When the (11-23) facet of CaAu3Al7 intermetallic (R-3c) (top layer Al, then Al and 2 Al) is calculated with DFT (r2SCAN), the work function is 4.3 eV.